## Cr1 Ga2 O8 Sb1 (Cmmm)
r2SCAN+U shifted to the HSE06 gap results
computed onset above band gap: 0.43 eV
onset of direct absorption at 10 per μm: 2.17 eV
direct absorption at 589 nm: 4.2 per μm
efficiency of an ideal solar cell 0.5 μm thick by direct absorption: 19.2 %